Within hybrid DFT (HSE06), a neutral Sc-on-Pd antisite defect in cubic intermetallic ScPdAuZn in F-43m, cubic (calculated in a cell of 32 atoms) is found to have a DOS within ~0.4 eV of E_F of 0.443 states/eV per atom. Within hybrid DFT (HSE06), a substitutional Nb impurity at the Ti site in cubic Laves phase TiCo2 (site fraction 1/8) is found to have a DOS within ~0.4 eV of E_F of 0.910 states/eV per atom. Within DFT-LDA, Ti3Al in I4/mmm is found to have a DOS within ~0.4 eV of E_F of 1.116 states/eV per atom. Within rigid-ion Morse (force field), monoclinic MgZn5O6 (magnesium zinc oxide) in C2/m, monoclinic is found to have a lowest zone-centre optic mode frequency (negative when imaginary) of 148.3 cm⁻¹.